First-principles data

Crystal, Symmetry, Functional, Enthalpy of formation [eV atom⁻¹]
ThVO₃, Pnma, r²SCAN+U, -3.3